Calculated properties

InGa3TeSe3 (Cm) by DD-r²SCANH => computed energy band gap 1.6 eV
Li₂InGaSe₄ (I4̄), +3% uniaxial strain along [001], other dimensions held by HSE06 => computed energy band gap 2.8 eV
tetrapalladium sulfide (Pd₄S) (P4̄2₁c) by r²SCAN+D3(BJ) => computed energy band gap 0.0 eV
Li₃TaSSe₃ (R3m) by HSE06 => computed energy band gap 3.6 eV